DFT results

According to r²SCAN+rVV10, a shorted capacitor of polar (Pca21) ZrO2 (001) between Ti-ended TiN(111) electrodes (8 cation planes thick, rock-salt TiN strained to fit the film, abrupt single-domain model, polarization counted from cubic fluorite, polarized from bottom to top, with one O moved from the film's outermost layer into the electrode at the top interface, one per 80 Å², neutral cell, planes counted from the interface that the polarization points away from) (remark: not checked against measurements; an electrode reconstructed; the defect may be spread over several sites) has an out-of-plane polar cation–anion displacement in cation layer 2 of 0.24 Å, an out-of-plane polar cation–anion displacement in cation layer 3 of 0.26 Å, an out-of-plane polar cation–anion displacement in cation layer 4 of 0.26 Å, an out-of-plane polar cation–anion displacement in cation layer 5 of 0.26 Å, an out-of-plane polar cation–anion displacement in cation layer 6 of 0.25 Å and an out-of-plane polar cation–anion displacement in cation layer 7 of 0.22 Å.